[r2SCAN] AlTi (C2/m): V/N = 16.1 Å³ per atom